{"formula": "Si₄₀O₇₀ model of amorphous SiOₓ with x = 1.75", "case": "reaction Si-Si + NH3 → Si-NH2 + H-Si of one molecule with one Si-Si bond, at one 2.37 Å bond selected for low transition-state energy, attacked Si coordinated by 3 O and 1 Si, leaving Si by 3 O and 1 Si, its other bonds at 107°, 110° and 112° to the breaking bond", "xc": "PBE0-D3(BJ) on r2SCAN+rVV10 geometries", "remark": "not checked against measurements; the glass is a bond-switching model", "energy of the pre-reaction complex relative to the gas-phase molecule and the bare glass [eV]": -0.64}
{"formula": "Si₅₂N₅₆H₁₆ model of Si-rich a-SiN:H with 13% hydrogen content", "case": "reaction Si-N + HCl → Si-Cl + H-N of one molecule with one Si-N bond, at one 1.76 Å bond picked for a low product, with the attacked Si bonded to 1 H, 2 N and 1 Si, and the leaving N to 3 Si at angles of 119° and 125° to the bond", "xc": "PBE0-D3(BJ) on r2SCAN+rVV10 geometries", "remark": "not checked against measurements; the glass is a bond-switching model", "energy of the pre-reaction complex relative to the gas-phase molecule and the bare glass [eV]": -0.43}
{"formula": "a-WO₃", "case": "reaction W-O + HF → W-F + H-O of one molecule with one W-O bond, at one typical W–O bond of length 1.69 Å, with 6 O on the attacked W and 1 W on the leaving O", "xc": "r2SCAN+rVV10", "remark": "not checked against measurements; a learned potential made the glass; its cells are open ones, with large voids; the search is unsure in glasses with a metal", "energy of the pre-reaction complex relative to the gas-phase molecule and the bare glass [eV]": -0.45}
{"formula": "porous organosilicate glass (SiCOH) with a CH3:Si ratio of 2:3 (Si₂₇C₁₈O₄₅H₅₄ model)", "case": "reaction Si-O + CH3OH → Si-OCH3 + H-O of one molecule with one Si-O bond, for one 1.61 Å Si–O bond chosen for its low-energy transition state, attacked Si coordinated by 4 O, leaving O by 2 Si, Si–O–Si angle 148°", "xc": "r2SCAN on r2SCAN+rVV10 geometries", "remark": "not checked against measurements; the glass is a bond-switching model", "energy of the pre-reaction complex relative to the gas-phase molecule and the bare glass [eV]": -0.09}
{"formula": "a-GeSe", "case": "reaction Ge-Ge + H2 → Ge-H + H-Ge of one molecule with one Ge-Ge bond, at one 2.52 Å bond picked as typical, with the attacked Ge bonded to 4 Ge, and the leaving Ge to 2 Se and 2 Ge at angles of 85°, 114° and 120° to the bond", "xc": "r2SCAN on r2SCAN+rVV10 geometries", "remark": "not checked against measurements; a learned potential made the glass", "energy of the pre-reaction complex relative to the gas-phase molecule and the bare glass [eV]": 0.25}
{"formula": "amorphous Si₄₀C₄₄H₆₀ (SiC:H, [H] = 42 at.%)", "case": "reaction Si-C + HCl → Si-Cl + H-C of one molecule with one Si-C bond, attack at Si in 4-fold C coordination, breaking a typical 1.92 Å bond to C, which has 2 H and 2 Si nearest neighbors and bond angles of 103°, 109° and 120° with that bond", "xc": "r2SCAN on r2SCAN+rVV10 geometries", "remark": "not checked against measurements; the glass is a bond-switching model", "energy of the pre-reaction complex relative to the gas-phase molecule and the bare glass [eV]": 2.69}
{"formula": "a-InGaZnO₄", "case": "reaction Zn-O + H2 → Zn-H + H-O of one molecule with one Zn-O bond, one site chosen for a low-lying TS, bond length 1.97 Å, attacked Zn neighbors: 4 O, leaving O neighbors: 2 Zn + 2 In, angles to the bond: 84°, 113°, 166°", "xc": "r2SCAN on r2SCAN+rVV10 geometries", "remark": "not checked against measurements; a learned potential made the glass; the search is unsure in glasses with a metal", "energy of the pre-reaction complex relative to the gas-phase molecule and the bare glass [eV]": 0.28}
{"formula": "fluorosilicate glass (SiOF) with 7% F (modelled as Si36F8O68)", "case": "reaction Si-O + H2S → Si-SH + H-O of one molecule with one Si-O bond, at one 1.61 Å bond picked as typical, with the attacked Si bonded to 4 O, and the leaving O to 2 Si at an angle of 168° to the bond", "xc": "r2SCAN on r2SCAN+rVV10 geometries", "remark": "not checked against measurements; the glass is a bond-switching model", "energy of the pre-reaction complex relative to the gas-phase molecule and the bare glass [eV]": 0.46}
{"formula": "phosphosilicate glass with one P to eight Si (modelled as Si32P4O74)", "case": "reaction P-O + CH3OH → P-OCH3 + H-O of one molecule with one P-O bond, at one 1.56 Å bond picked as typical, with the attacked P bonded to 4 O, and the leaving O to 1 P and 1 Si at an angle of 124° to the bond", "xc": "r2SCAN on r2SCAN+rVV10 geometries", "remark": "not checked against measurements; the glass is a bond-switching model", "energy of the pre-reaction complex relative to the gas-phase molecule and the bare glass [eV]": 0.36}
{"formula": "borophosphosilicate glass with three B and two P to 14 Si (modelled as Si28B6P4O75)", "case": "reaction P=O + H2 → P(H)-OH of one molecule with one P=O bond, at one 1.45 Å bond picked as typical, with the attacked P bonded to O at 1.45, O at 1.57, O at 1.57 and O at 1.58 Å, and the double bond's O to 1 P", "xc": "r2SCAN+rVV10", "remark": "not checked against measurements; the glass is a bond-switching model", "energy of the pre-reaction complex relative to the gas-phase molecule and the bare glass [eV]": -0.11}
{"formula": "a-MgSiO₃", "case": "reaction Si-O + H2 → Si-H + H-O of one molecule with one Si-O bond, one representative site: d(Si–O) = 1.63 Å, attacked Si neighbors 4 O, leaving O neighbors 1 Si + 2 Mg, ∠Si–O–X = 117°, 125° from this bond", "xc": "r2SCAN+rVV10", "remark": "not checked against measurements; a learned potential made the glass; the search is unsure in glasses with a metal", "energy of the pre-reaction complex relative to the gas-phase molecule and the bare glass [eV]": 0.38}
{"formula": "a-SrTiO₃", "case": "reaction Sr-O + H2 → Sr-H + H-O of one molecule with one Sr-O bond, one 2.55 Å bond, chosen for its low-lying saddle point, between the attacked Sr (bonded to 8 O) and the leaving O (bonded to 2 Ti and 2 Sr, at 99°, 118° and 155° to the bond)", "xc": "rev-vdW-DF2 on r2SCAN+rVV10 geometries", "remark": "not checked against measurements; a learned potential made the glass; other bonds change too; the search is unsure in glasses with a metal", "energy of the pre-reaction complex relative to the gas-phase molecule and the bare glass [eV]": 0.38}
{"formula": "a-GeS₂", "case": "reaction Ge-S + HBr → Ge-Br + H-S of one molecule with one Ge-S bond, single typical site: bond length 2.21 Å, Ge under attack with 4 S neighbors, departing S with 2 Ge neighbors and a bond angle of 98°", "xc": "r2SCAN+rVV10", "remark": "not checked against measurements; a learned potential made the glass", "energy of the pre-reaction complex relative to the gas-phase molecule and the bare glass [eV]": 0.40}
{"formula": "a-GeO₂", "case": "reaction Ge-O + CH3OH → Ge-OCH3 + H-O of one molecule with one Ge-O bond, single typical site: bond length 1.76 Å, Ge under attack with 4 O neighbors, departing O with 2 Ge neighbors and a bond angle of 126°", "xc": "PBE0-D3(BJ) on r2SCAN+rVV10 geometries", "remark": "not checked against measurements; a learned potential made the glass", "energy of the pre-reaction complex relative to the gas-phase molecule and the bare glass [eV]": -0.51}
{"formula": "amorphous Si₄₀O₄₀N₁₈C₁₀H₁₄ cell representing SiOCN with 11 at.% H", "case": "reaction Si-N + HBr → Si-Br + H-N of one molecule with one Si-N bond, attack on one representative Si center with 1 O, 2 N and 1 C neighbors, breaking its 1.78 Å bond to the N that bridges 3 Si at 109° and 126° to that bond", "xc": "r2SCAN on r2SCAN+rVV10 geometries", "remark": "not checked against measurements; the glass is a bond-switching model", "energy of the pre-reaction complex relative to the gas-phase molecule and the bare glass [eV]": -0.28}
{"formula": "a-Si₄O₅N₂", "case": "reaction Si-N + HBr → Si-Br + H-N of one molecule with one Si-N bond, one representative 1.73 Å bond, attacked Si coordinated by 2 O and 2 N, leaving N by 3 Si at 123° and 125° to that bond", "xc": "PBE0-D3(BJ) on r2SCAN+rVV10 geometries", "remark": "not checked against measurements; a learned potential made the glass", "energy of the pre-reaction complex relative to the gas-phase molecule and the bare glass [eV]": 0.77}
{"formula": "amorphous organosilicate dielectric (SiCOH) averaging 0.33 methyl groups per silicon atom (simulated as Si₃₀C₁₀O₅₅H₃₀)", "case": "reaction Si-CH3 + H2S → Si-SH + CH4 of one molecule with one Si-CH3 bond, single typical site: bond length 1.83 Å, Si under attack with 3 O and 1 C neighbors, departing C with 3 H and 1 Si neighbors and angles to the bond of 110°, 111° and 112°", "xc": "rev-vdW-DF2 on r2SCAN+rVV10 geometries", "remark": "not checked against measurements; the glass is a bond-switching model", "energy of the pre-reaction complex relative to the gas-phase molecule and the bare glass [eV]": -0.44}
{"formula": "a-TiSi₂O₆", "case": "reaction Ti-O + NH3 → Ti-NH2 + H-O of one molecule with one Ti-O bond, single typical site: bond length 1.79 Å, Ti under attack with 5 O neighbors, departing O with 2 Ti neighbors and a bond angle of 120°", "xc": "r2SCAN on r2SCAN+rVV10 geometries", "remark": "not checked against measurements; a learned potential made the glass; other bonds change too; the search is unsure in glasses with a metal", "energy of the pre-reaction complex relative to the gas-phase molecule and the bare glass [eV]": -0.37}
{"formula": "a-La₂O₃", "case": "reaction La-O + H2 → La-H + H-O of one molecule with one La-O bond, a single typical 2.41 Å bond between the attacked La (bound to 7 O) and the leaving O (bound to 3 La, angles to the bond 104° and 122°)", "xc": "PBE0-D3(BJ) on r2SCAN+rVV10 geometries", "remark": "not checked against measurements; a learned potential made the glass; other bonds change too; the search is unsure in glasses with a metal; includes a lasting rearrangement of the glass", "energy of the pre-reaction complex relative to the gas-phase molecule and the bare glass [eV]": 0.43}
{"formula": "densified amorphous SiO₂ network", "case": "reaction Si-O + HCl → Si-Cl + H-O of one molecule with one Si-O bond, single typical site: bond length 1.62 Å, Si under attack with 4 O neighbors, departing O with 2 Si neighbors and a bond angle of 139°", "xc": "PBE0-D3(BJ) on r2SCAN+rVV10 geometries", "remark": "not checked against measurements; the glass is a bond-switching model", "energy of the pre-reaction complex relative to the gas-phase molecule and the bare glass [eV]": 0.75}
{"formula": "amorphous LaAlO3", "case": "reaction La-O + H2 → La-H + H-O of one molecule with one La-O bond, at one 2.22 Å bond picked for a low product, with the attacked La bonded to 6 O, and the leaving O to 3 La at angles of 118° and 127° to the bond", "xc": "PBE0-D3(BJ) on r2SCAN+rVV10 geometries", "remark": "not checked against measurements; a learned potential made the glass; the search is unsure in glasses with a metal", "energy of the pre-reaction complex relative to the gas-phase molecule and the bare glass [eV]": -0.01}
{"formula": "amorphous SiO₂ containing one OH for every six silicon atoms (simulated as Si₃₆O₇₅H₆)", "case": "reaction Si-O + H2S → Si-SH + H-O of one molecule with one Si-O bond, scission of one 1.61 Å bond chosen for its low-energy product, with 4 O around the attacked silicon and 2 Si subtending 141° at the leaving oxygen", "xc": "r2SCAN on r2SCAN+rVV10 geometries", "remark": "not checked against measurements; the glass is a bond-switching model", "energy of the pre-reaction complex relative to the gas-phase molecule and the bare glass [eV]": 0.03}